formula	system	functional	remark	initial-state O 1s binding-energy shift (relative to its element's mean in the defect-free film) [eV]	initial-state O 1s binding-energy shift (relative to the same atom without the defect) [eV]
a-GaZnO (Ga:Zn = 1:5)	O atom (bonded to 1 Ga and 2 Zn; 2.72 Å from the defect) at an O vacancy holding one H (charge -1; as H on metal; the missing O was bonded to 4 Zn; nearest metals Zn at 1.7 Å, Zn at 2.1 Å, Zn at 2.2 Å, Zn at 2.7 Å and Ga at 3.1 Å)	r2SCAN	not checked against measurements; a learned potential made the glass; it may ionize in a larger cell; metals trap two of the electrons, and in HSE06 such forms are almost never as stable as charge +1; without the cell's charged background, about 0.2 eV higher per unit of positive charge; with the core hole its sign may differ	-0.43	-0.30
a-InGaO (In:Ga = 1:1)	O atom (bonded to 2 In and 1 Ga; 1.55 Å from the defect) at interstitial H (charge -1; as a hydroxyl; nearest metals Ga at 2.4 Å, Ga at 2.4 Å, Ga at 2.6 Å, In at 2.9 Å and In at 3.1 Å)	r2SCAN	not checked against measurements; a learned potential made the glass; it may ionize in a larger cell; metals trap two of the electrons, and in HSE06 such forms are almost never as stable as charge +1; includes a lasting rearrangement of the glass; without the cell's charged background, about 0.2 eV higher per unit of positive charge; with the core hole its sign may differ	0.31	0.46
a-InZnO (In:Zn = 1:2)	O atom (bonded to 1 In and 3 Zn; 3.70 Å from the defect) at interstitial H (charge +1; as a hydroxyl; nearest metals Zn at 2.4 Å, Zn at 2.6 Å, Zn at 2.6 Å, In at 2.7 Å and In at 2.8 Å)	r2SCAN	not checked against measurements; a learned potential made the glass; without the cell's charged background, about 0.2 eV higher per unit of positive charge; with the core hole its sign may differ	0.54	0.00
a-InGaO (In:Ga = 2:1)	O atom (bonded to 1 In and 2 Ga; 2.86 Å from the defect) at interstitial H (charge +1; as a hydroxyl; nearest metals Ga at 2.4 Å, In at 2.7 Å, Ga at 2.8 Å, Ga at 3.0 Å and In at 3.2 Å)	r2SCAN	not checked against measurements; a learned potential made the glass; without the cell's charged background, about 0.2 eV higher per unit of positive charge; with the core hole its sign may differ	-0.05	0.06